Simulation summary

## TaI₅ + Al(C₂H₅)₃ → Ta(C₂H₅)I₄ + Al(C₂H₅)₂I (gas-phase ligand exchange)
ωB97M-V//ωB97X-D3(BJ) results
Eckart tunneling correction factor for the highest transition state at 100 °C: 1
Eckart tunneling correction factor for the highest transition state at 200 °C: 1
Eckart tunneling correction factor for the highest transition state at 300 °C: 1
Eckart tunneling correction factor for the highest transition state at 400 °C: 1

## Cu adatom on a free-standing 1H-MoSe₂ monolayer with two neighbouring V_Se2 column vacancies, top and bottom Se missing in each
HSE06+rVV10 on r2SCAN+rVV10 geometries results
remark: the same calculation in r2SCAN+rVV10 missed its lab check
Eb at the lowest-energy site, relative to the free atom (positive = bound): 3.37 eV
ETS − E_free atom for penetration through the sheet: -1.91 eV
lowest-energy-site energy with respect to an adatom on the pristine monolayer: -2.11 eV
ΔETS for passing through the sheet (ref. adatom on pristine sheet): -0.65 eV

## amorphous Al₂O₃ surface bearing 7.2 OH groups per nm², reaction O-H* + Ru(tmm)(CO)3 → O-Ru(CO)3(tmm·H)* (Ru(tmm)(CO)3 = tricarbonyl(trimethylenemethane)ruthenium) at a full inhibitor layer of butylphosphonic acid (bound by BuPO3H2 + OH* → PC4H10O3* + H2O; 5.4 per nm²), in-plane cell area 1.11 nm²
rev-vdW-DF2//r2SCAN+rVV10 results
remark: not checked against measurements; a structure isn't fully relaxed; from a constrained structure, not a true saddle; one patch of a glass that a learned potential made; the reference layer relaxed to a lower form; the slab has a lower form
energy of the transition state with respect to the separated reactants: 13.43 eV
activation barrier relative to the adsorbed state: 13.93 eV
transition-state destabilization by the inhibitor (positive if raised), inhibited minus uninhibited surface at their respective best sites: 12.73 eV

## amorphous indium zinc oxide with an atomic In:Zn ratio of 1:3, O atom (bonded to 4 Zn; 3.80 Å from the defect) at interstitial H (charge -1; as a hydroxyl; nearest metals Zn at 2.0 Å, Zn at 2.2 Å, Zn at 2.6 Å, In at 2.6 Å and Zn at 2.7 Å)
r²SCAN results
remark: not checked against measurements; a learned potential made the glass; it may ionize in a larger cell; metals trap two of the electrons, and in HSE06 such forms are almost never as stable as charge +1; without the cell's charged background, about 0.2 eV higher per unit of positive charge; with the core hole its sign may differ
initial-state O 1s core-level binding energy shift relative to the O average in the defect-free film: -0.01 eV
change in the atom's initial-state O 1s binding energy on introducing the defect: -0.01 eV

## gaseous Zn(C2H5)Cl, p = 10 Pa, p(N₂) = 100 Pa
unimolecular rate theory on PBE0-D3(BJ) results
remark: the same calculation in ωB97M-V missed its lab check on main-group rates
log10(total rate constant/s⁻¹) for single-step unimolecular thermal decomposition at 100 °C: -17.7
log10(total rate constant/s⁻¹) for single-step unimolecular thermal decomposition at 200 °C: -11.1
log10(total rate constant/s⁻¹) for single-step unimolecular thermal decomposition at 300 °C: -6.8
log10(total rate constant/s⁻¹) for single-step unimolecular thermal decomposition at 400 °C: -3.7
T at which k_uni,tot = 0.01 s⁻¹ (one-step decomposition): 470 °C

## amorphous In2O3, O atom (bonded to 3 In; 3.15 Å from the defect) at an O vacancy holding two H (charge +2; as one H on metal and a hydroxyl; the missing O was bonded to 4 In; nearest metals In at 2.0 Å, In at 2.3 Å, In at 2.4 Å, In at 3.0 Å and In at 3.7 Å)
r²SCAN results
remark: not checked against measurements; a learned potential made the glass; without the cell's charged background, about 0.2 eV higher per unit of positive charge; with the core hole its sign may differ
initial-state O 1s core-level binding energy shift relative to the O average in the defect-free film: -0.13 eV
change in the atom's initial-state O 1s binding energy on introducing the defect: 0.09 eV

## CaZnPb (P6₃/mmc), structure optimized with r2SCAN
r2SCAN + Boltzmann transport with a constant mean free path results
remark: this method missed its lab check; the mean Hall coefficient's sign depends on the scattering that is assumed; so anisotropic that a polycrystal's value can lie far from the mean
ordinary Hall coefficient R0 at 295 K in a weak field parallel to a (negative for electron-like carriers): -67.3 ×10⁻¹⁰ m³/C
low-field ordinary Hall coefficient RH at 295 K for B ∥ c: -20.3 ×10⁻¹⁰ m³/C
directionally averaged low-field Hall coefficient R0 at T = 295 K: -51.6 ×10⁻¹⁰ m³/C

## transformation of Si(OH)₂(OSiH₃)(CH₂CH₂CH₂NH₂) plus H₂O into Si(OH)₃(CH₂CH₂CH₂NH₂) plus SiH₃(OH) under aqueous conditions, 1 M in pure H2O, no dissociation, no explicit solvent waters
ωB97M-V/SMD//B3LYP-D4 results
remark: checked against only a few measurements
Gibbs free energy of reaction at 25 °C: 8.7 kJ mol⁻¹
ΔE_rxn (electronic): 21.8 kJ mol⁻¹